Computed values

Formula  System  Theory  Remark  Shortest bond length Pt-Pt [Å]  Longest bond length Pt-Pt [Å]  Bond length Pt-Ru (to the adsorbate) [Å]
Pt(111) (clean surface)  surface Pt atom (bonded to 9 Pt, and to Ru of the adsorbate; level with the adsorbate-free surface's top heavy atom) beside the adsorbed product of the step Ru(dmbd)(CO)3 → Ru(dmbd)(CO)2* + CO* (dmbd = 2,3-dimethylbutadiene), surface concentration Γ = 0.94 nm⁻²  r2SCAN+rVV10  the program warned about the relaxation's electronic state; the product may have lower forms  2.70  2.98  2.59